DFT results

Task: estimate the hybrid DFT (HSE06) result for monoclinic Ga1 In3 S2 Se1 Te1 (space group #6) (remark: doubtful: it includes the strain energy of another functional's geometry).
Answer: mixing energy relative to In₃GaTeS₃ and In₃GaTeSe₃ in the Pm structure -5.660 meV atom⁻¹